1T-PdTe2, r2SCAN structure
functional: r2SCAN + SOC
remark: without dispersion, so weakly bound layers or chains may lie too far apart
Fermi velocity averaged over the Fermi surface: 7.47 ×10⁵ m/s

SrCu2As2 in I4/mmm, r2SCAN structure
functional: r2SCAN
Fermi velocity averaged over the Fermi surface: 5.84 ×10⁵ m/s

η2-CuAl in C2/m, r2SCAN structure, axes b < c < a
functional: HSE06
Fermi velocity averaged over the Fermi surface: 13.4 ×10⁵ m/s

YCu2Sn2 in No. 129, r2SCAN structure
functional: HSE06
Fermi velocity averaged over the Fermi surface: 8.86 ×10⁵ m/s

Ba2Cu3P4 in No. 72, r2SCAN structure, axes c < a < b
functional: PBEsol
Fermi velocity averaged over the Fermi surface: 4.92 ×10⁵ m/s

Au2PbP2 in No. 63, r2SCAN structure, axes a < c < b
functional: PBEsol
Fermi velocity averaged over the Fermi surface: 8.05 ×10⁵ m/s

SrGaSn in No. 194, r2SCAN structure
functional: LAK
Fermi velocity averaged over the Fermi surface: 5.28 ×10⁵ m/s

LuNiPb in No. 189, r2SCAN structure
functional: r2SCAN + SOC
Fermi velocity averaged over the Fermi surface: 4.72 ×10⁵ m/s

Ca2Ni3Ge2 in Pmma, r2SCAN structure, axes b < c < a
functional: r2SCAN + SOC
Fermi velocity averaged over the Fermi surface: 3.40 ×10⁵ m/s

Pd5HgP in P4/mmm, r2SCAN structure
functional: r2SCAN + SOC
Fermi velocity averaged over the Fermi surface: 6.51 ×10⁵ m/s

Co2Al9 in No. 14, r2SCAN structure, axes a < b < c
functional: PBEsol
Fermi velocity averaged over the Fermi surface: 5.15 ×10⁵ m/s

Sc3Cu4Si4 in No. 71, r2SCAN structure, axes a < b < c
functional: LAK
Fermi velocity averaged over the Fermi surface: 5.86 ×10⁵ m/s

SrCu2Si2 in No. 139, r2SCAN structure
functional: PBEsol
Fermi velocity averaged over the Fermi surface: 8.35 ×10⁵ m/s

Heusler LiAg2In in No. 225, r2SCAN structure
functional: r2SCAN + SOC
Fermi velocity averaged over the Fermi surface: 13.4 ×10⁵ m/s

Mg2Ni3P in No. 166, r2SCAN structure
functional: HSE06
Fermi velocity averaged over the Fermi surface: 6.73 ×10⁵ m/s

MgAl2 in I41/amd, r2SCAN structure
functional: LAK
Fermi velocity averaged over the Fermi surface: 12.3 ×10⁵ m/s